First-principles data

Within r2SCAN+rVV10, (Zn_Mg)_8 in wurtzite MgO, 16-f.u. cell (P1, one SQS, σij = 0) (remark: not checked against measurements; the wurtzite cell's phonons weren't tested) is found to have a shortest crystallographic axis length of 3.247 angstrom, a length of the second-longest cell vector of 3.247 angstrom, a length of the longest cell axis of 5.135 angstrom, a cell volume divided by the number of formula units of 23.44 Å^3 and a max. displacement from ideal site of 0.04 angstrom.
the gas-phase ion-pair formation e⁻ + Mg(OH)(dmap) → Mg(OH)⁻ + dmap⁺ (rearranged) + e⁻ (dmap: 1-dimethylamino-2-propoxo) was studied in PBE0-D3(BJ)//ωB97X-D3(BJ) (remark: not checked against measurements), where its thermochemical reaction threshold ΔE(0 K) equals 7.91 eV.
The band of the bend of OH bonded to Si (mixed with the motion of the slab's own bonds; Si-O stretch of OH bonded to Si; the 2nd highest in wavenumber of 3 such; one mode per cell) at the reacting site before the step O-H* + SiMe3(NEt2) → O-SiMe2(NEt2)* + CH4 on OH-terminated amorphous SiO2 (4.1 OH nm⁻²) (supercell cross-section 1.5 nm²) was studied in DFT-PBEsol (remark: not checked against measurements; one small patch, and a learned potential made the glass; less sure, as it couples to atoms that were held), where its IR intensity per cell from the dynamic dipole normal to the surface equals 55 km/mol.
Within DFT-HSE06, Sc on Hf's site next to W on Hf's site in monoclinic HfO2 (P21/c) (in its lowest form at each charge) (remark: not checked against measurements) is found to have a relaxation volume for q = +1, EF at the VBM of -5.6 Å^3, a relaxation volume in charge state +1 with the Fermi level at the conduction band minimum of -5.5 Å^3, a slope of defect formation energy vs. (001) biaxial tensile strain, charge state +1, Fermi level at VBM of 131 meV/% and a strain sensitivity of the charged-state formation energy at the VBM, q = +1, uniaxial tensile stress along [100], signed per unit tensile strain of 65 meV/%.
An ordered monolayer of the amine C4H11N (R-NH2 → RNH2*, R = butyl) on unmodified NiAl (110) surface (Γ = 4.33 molecules nm⁻², 1/cell) was studied in r2SCAN+rVV10 on rev-vdW-DF2 geometries (remark: not checked against measurements), where its reaction energy per molecule relative to the uncoated surface and gas-phase molecules (negative = favorable) equals -1.06 eV and its substrate work function before coating equals 4.90 eV.
Within r2SCAN+rVV10, an F atom (bonded to C) of intact adsorbed CH2F2 on bare α-Al2O3 (0001) substrate (coverage 0.73 × 10¹⁴ cm⁻²) is found to have a F-C bond distance of 1.33 angstrom and a vertical offset Δz from the highest non-H atom of the pre-adsorption surface of 3.8 angstrom.
solid Lu(C12H22NO2)3 (C12H22NO2 has SMILES CCC(C=C([O-])C(C)(C)C)=NCCOC) (molecular solid in P21/c, primitive cell of 4 formula units, assumed to pack like the corresponding erbium compound) was studied in PBE0-D4//rev-vdW-DF2 (remark: the same calculation in rev-vdW-DF2 missed its lab check on differences between like compounds), where its sublimation energy at 0 K without ZPE equals 152.4 kJ/mol, its approximate solid-to-gas enthalpy change at 298 K (static energy change − 2RT) equals 147.5 kJ/mol and its D4 dispersion correction to the static sublimation energy equals 190.6 kJ/mol.
An O atom (bonded to 4 In; 3.55 Å from the defect) at an O vacancy holding two H (charge +2; as one H on metal and a hydroxyl; the missing O was bonded to 1 In, 1 Ga and 1 Zn; nearest metals Zn at 1.9 Å, Ga at 1.9 Å, In at 2.3 Å, Ga at 3.3 Å and In at 3.7 Å) in a-In–Ga–Zn–O with cation ratio In:Ga:Zn = 3:2:1 was studied in HSE06 on r2SCAN geometries (remark: such values missed their lab check; a learned potential made the glass), where its NQCC C_Q for ¹⁷O equals 4.22 MHz.
The etch step (*N)SiF3 + HF(g) + H2O(g) → *NH + H2O(g) + SiF4(g) (HF breaking the last Si-N back bond, with H2O as the proton's relay; once the site has reacted with 2 HF) on amorphous Si3N4 with 4.3 F and 4.3 NH per nm² (at the Si that starts bonded to F at 1.57, F at 1.57, F at 1.58 and N at 1.68 Å, whose 1.68 Å bond breaks, 1.16 nm² cell) was studied in r2SCAN+rVV10 (remark: its edge-sharing tetrahedra may be unusually reactive; one patch of a glass that a learned potential made; one site of one small amorphous model; the reference surface relaxed to a lower form; the surface is metastable, as it has a lower form), where its interatomic distance between the newly bonded N and H atoms in the product equals 1.01 angstrom.
[VO2F2(OH)]²⁻(aq) + H⁺(aq) + e⁻ ⇌ [VOF2(OH)2]²⁻(aq) was studied in LC-ωPBE-D3(BJ)/SMD//B3LYP-D4 with no outer waters (remark: the same calculation in ωB97M-V/SMD missed its lab check; the method's mean absolute error on like measurements is 0.44 V), where its standard half-cell reduction potential versus SHE equals 0.90 V.
Within PBEsol on HSE06 geometries, C on Si's site next to Cl on C's site in 4H-SiC (P63mc) (4H polytype, charge +2, spin 1/2, on the hexagonal site of Si and the quasi-cubic site of C, about Cs symmetry, nucleus: C with 3 C at 1.56 to 1.57 Å, part of the defect and with the most spin) is found to have a ¹³C Fermi contact term a of 60.7 MHz, a b(¹³C) (where A∥ = a + 2b) of 48.3 MHz and a Voronoi atomic spin population ρ of 0.450 electrons.
Within LAK on r2SCAN geometries, rhombohedral (R3m) InGaZnO4 in which 1.56% of the O is replaced by Br ([Br] = 7.7×10²⁰ cm⁻³) (Ga and Zn on distinct layers, neutral supercell dopants, site coordinated by 1 Ga + 3 Zn, host r2SCAN lattice constants, SOC neglected) (remark: not checked against measurements) is found to have an electron Fermi energy (EF − Ec) with the donors replaced by host atoms and their electrons compensated by jellium of 0.973 eV.
cleavage of SiH3CH3* into SiH2CH3* + H* on a Mo3Si(110) slab terminated by Si and pre-covered by 3.7 PF3 per nm² (cell cross-section 1.35 nm^2) was studied in rev-vdW-DF2 (remark: this method missed its lab check on clean surfaces' barriers; the saddle has no imaginary mode on a rigid slab; the layer rearranges into a higher form than its reference, and a lower one may exist), where its transition-state energy relative to the gas-phase reactant equals -0.86 eV and its transition-state destabilisation relative to the clean surface, both energies referenced to the gas (positive = less stable) equals 0.26 eV.
The recoil ejection of CuO from the surface of initially clean Cu(111) with 6.1 O atoms added per nm² (kick along the outward normal to the group CuO as a whole with ligands that it shared with its neighbours, which has 9 Cu-Cu and 2 O-Cu bonds to the surface and whose Cu lies 1.13 Å below the highest atom, 0.66 nm² cell at 0 K) was studied in DFT-r2SCAN, where its mean length of its Cu-Cu bonds to the surface before the kick equals 2.53 angstrom, its pre-kick mean O-Cu bond length to the surface equals 1.87 angstrom, its r(Cu–O) within the group, before the kick equals 1.87 angstrom, its net Bader charge on the group before the kick equals -0.64 e, its Bader charge on the kicked Cu atom before the kick equals 0.29 e and its mean Bader charge ⟨q_Cu⟩ of its bonding partners before the recoil equals 0.20 e.
the reaction SiH2I2* → SiHI2* + H* on Ru/Si-terminated CsCl-type RuSi(110) precovered with 5.1 I per nm² (cell cross-section 0.97 nm^2) was studied in r2SCAN+rVV10//rev-vdW-DF2 (remark: the same calculation in rev-vdW-DF2 missed its lab check on clean surfaces' barriers; the layer rearranges into a higher form than its reference, and a lower one may exist), where its ETS − E(separately adsorbed products) equals 0.56 eV.
an adatom of Ga on free-standing monolayer 2H-MoTe2 was studied in DFT-HSE06 (remark: such sites, shapes and spins missed their lab check), where its net atomic charge of Ga from Bader analysis, charge state 0 equals 0.51 e, its shortest Ga–Te interatomic distance at charge -1 equals 2.89 angstrom, its elevation of the gallium atom above the sheet's outer plane of atoms with charge -1 equals 1.93 angstrom and its net atomic charge of Ga from Bader analysis, charge state -1 equals 0.45 e.